Computed values

r2SCAN+D4 predicts that ordered WSe0.8S1.2 [R3m, rhombohedral] (temperature: 300) has an average LTC at room temperature excluding isotope scattering, from r2SCAN Boltzmann transport calculations of 123.91 W/mK, a 4ph scattering rate Γ_4ph normalised by the total rate for heat-carrying modes at room temperature (BTE with r2SCAN force constants) of 5.0 % and a cutoff MFP giving half of the total lattice thermal conductivity at room temperature by the BTE with the r2SCAN meta-GGA of 293.2 nm.
r2SCAN gives Y4Mg3In14Sn3N24 [P3] (remark: without scattering by electrons) an average LTC at room temperature excluding isotope scattering, from r2SCAN Boltzmann transport calculations of 9.22 W/mK.
r2SCAN+rVV10 gives F2Mg3O10S6Si4W3 [Cm, monoclinic] (temperature: 300) an average LTC at room temperature excluding isotope scattering, from r2SCAN Boltzmann transport calculations of 51.80 W/mK, a 4ph scattering rate Γ_4ph normalised by the total rate for heat-carrying modes at room temperature (BTE with r2SCAN force constants) of 6.5 % and a cutoff MFP giving half of the total lattice thermal conductivity at room temperature by the BTE with the r2SCAN meta-GGA of 196.0 nm.
r2SCAN gives Al5CoO18Te3 [C2/m, monoclinic] (temperature: 300) an average LTC at room temperature excluding isotope scattering, from r2SCAN Boltzmann transport calculations of 30.66 W/mK, a 4ph scattering rate Γ_4ph normalised by the total rate for heat-carrying modes at room temperature (BTE with r2SCAN force constants) of 1.8 % and a cutoff MFP giving half of the total lattice thermal conductivity at room temperature by the BTE with the r2SCAN meta-GGA of 113.2 nm.
r2SCAN gives Ag5Mn4Ga5CrTe15 [Cm] (temperature: 300) (remark: without scattering by spins) an average LTC at room temperature excluding isotope scattering, from r2SCAN Boltzmann transport calculations of 1.17 W/mK, a lattice thermal conductivity κ_a at room temperature from r2SCAN BTE calculations of 1.27 W/mK, a lattice contribution to the thermal conductivity along b at room temperature (Boltzmann transport, r2SCAN meta-GGA) of 0.93 W/mK and a lattice thermal conductivity along the c axis at room temperature (BTE, r2SCAN) of 1.29 W/mK.
r2SCAN predicts that Au7Ga3InO14Rh3 [P6_3, hexagonal] (temperature: 300, grain: 50) has an average LTC at room temperature excluding isotope scattering, from r2SCAN Boltzmann transport calculations of 13.50 W/mK, a 4ph scattering rate Γ_4ph normalised by the total rate for heat-carrying modes at room temperature (BTE with r2SCAN force constants) of 12.1 % and a cutoff MFP giving half of the total lattice thermal conductivity at room temperature by the BTE with the r2SCAN meta-GGA of 151.8 nm.
r2SCAN gives In4S3 [Pnnm] (temperature: 300) an average LTC at room temperature excluding isotope scattering, from r2SCAN Boltzmann transport calculations of 0.70 W/mK, a 4ph scattering rate Γ_4ph normalised by the total rate for heat-carrying modes at room temperature (BTE with r2SCAN force constants) of 20.5 % and a cutoff MFP giving half of the total lattice thermal conductivity at room temperature by the BTE with the r2SCAN meta-GGA of 8.6 nm.
r2SCAN gives PtSnO4 (platinum tin oxide) [Pnma, orthorhombic] (temperature: 300) an average LTC at room temperature excluding isotope scattering, from r2SCAN Boltzmann transport calculations of 30.84 W/mK, a 4ph scattering rate Γ_4ph normalised by the total rate for heat-carrying modes at room temperature (BTE with r2SCAN force constants) of 4.0 % and a cutoff MFP giving half of the total lattice thermal conductivity at room temperature by the BTE with the r2SCAN meta-GGA of 74.8 nm.
r2SCAN+rVV10 predicts that rhombohedral BS (temperature: 300) has an average LTC at room temperature excluding isotope scattering, from r2SCAN Boltzmann transport calculations of 173.47 W/mK, a 4ph scattering rate Γ_4ph normalised by the total rate for heat-carrying modes at room temperature (BTE with r2SCAN force constants) of 2.2 % and a cutoff MFP giving half of the total lattice thermal conductivity at room temperature by the BTE with the r2SCAN meta-GGA of 264.6 nm.
r2SCAN gives Mg2Ga2O5 (magnesium gallium oxide) [C2/m, monoclinic] (temperature: 300) an average LTC at room temperature excluding isotope scattering, from r2SCAN Boltzmann transport calculations of 15.15 W/mK, a 4ph scattering rate Γ_4ph normalised by the total rate for heat-carrying modes at room temperature (BTE with r2SCAN force constants) of 4.7 % and a cutoff MFP giving half of the total lattice thermal conductivity at room temperature by the BTE with the r2SCAN meta-GGA of 46.2 nm.
r2SCAN gives AlLiN4SiW [R3m, rhombohedral] (temperature: 300) an average LTC at room temperature excluding isotope scattering, from r2SCAN Boltzmann transport calculations of 110.16 W/mK, a 4ph scattering rate Γ_4ph normalised by the total rate for heat-carrying modes at room temperature (BTE with r2SCAN force constants) of 1.9 % and a cutoff MFP giving half of the total lattice thermal conductivity at room temperature by the BTE with the r2SCAN meta-GGA of 139.7 nm.
r2SCAN predicts that Cs2Cu4Ge4RbSe12Tl [P4cc, tetragonal] (temperature: 300) has an average LTC at room temperature excluding isotope scattering, from r2SCAN Boltzmann transport calculations of 0.36 W/mK, a 4ph scattering rate Γ_4ph normalised by the total rate for heat-carrying modes at room temperature (BTE with r2SCAN force constants) of 23.6 % and a cutoff MFP giving half of the total lattice thermal conductivity at room temperature by the BTE with the r2SCAN meta-GGA of 2.3 nm.
r2SCAN+rVV10 gives GeMn3O14Tb4 [R-3m, rhombohedral] (temperature: 300) (remark: without scattering by spins) an average LTC at room temperature excluding isotope scattering, from r2SCAN Boltzmann transport calculations of 4.90 W/mK.
r2SCAN+rVV10 gives B2S4W [P-3m1, trigonal] (temperature: 300) an average LTC at room temperature excluding isotope scattering, from r2SCAN Boltzmann transport calculations of 163.28 W/mK, a 4ph scattering rate Γ_4ph normalised by the total rate for heat-carrying modes at room temperature (BTE with r2SCAN force constants) of 4.0 % and a cutoff MFP giving half of the total lattice thermal conductivity at room temperature by the BTE with the r2SCAN meta-GGA of 306.2 nm.
r2SCAN+rVV10 predicts that Ga6Mo3S17Se6Te5W8 [P3, trigonal] (temperature: 300) has an average LTC at room temperature excluding isotope scattering, from r2SCAN Boltzmann transport calculations of 36.96 W/mK, a 4ph scattering rate Γ_4ph normalised by the total rate for heat-carrying modes at room temperature (BTE with r2SCAN force constants) of 12.0 % and a cutoff MFP giving half of the total lattice thermal conductivity at room temperature by the BTE with the r2SCAN meta-GGA of 206.7 nm.